With r²SCAN+rVV10, we obtain for Ba2Ag2HfSe5 (space group C2/m) a ΔH<sub>f</sub> of -1.5 eV per atom.